First-principles data

1. BaFrSb (Pnma): r2SCAN+rVV10 ⟨q_Bader⟩(Fr) 0.63 e, ⟨q_Bader⟩(Ba) 1.24 e, ⟨q_Bader⟩(Sb) -1.87 e